Calculated properties

With PBEsol, we obtain for B diffusion along the coincidence interface of Cu(111) with β-Si3N4(0001) (matched at 9:1 surface cells, rotated by 0°, Si3N4 strained by -0.3% and -0.3%) (remark: the same calculation in r2SCAN missed its lab check; an idealized interface) an energy of the substitutional B above the most stable state of B there of 0.00 eV and an energy of the interstitial B above the most stable state of B there of 0.05 eV.